Calculated properties

[GGA-PBEsol] SrCa2O3 (P-3m1, no. 164), (10-10)-oriented surface, thickness t = 6.0 Å: E_vac − E_VBM = 1.95 eV
[HSE] Si4CGe3 (I-42m, no. 121), (1 0 0)-oriented surface, thickness t = 10.5 Å: E_vac − E_VBM = 5.08 eV
[GGA-PBEsol] HfO2 (Pca21), (110) surface, 10.9 Å film: E_vac − E_VBM = 5.69 eV
[HSE] Ga4BAs3Sb2 (R3m, no. 160), (11-20)-oriented surface, thickness t = 6.0 Å: E_vac − E_VBM = 5.24 eV